DFT results

| Compound | Symmetry | Functional | Remark | Conduction-band effective mass [m_0] |
|---|---|---|---|---|
| Na2CsH3 | Immm | r2SCAN | doubtful | 0.52 |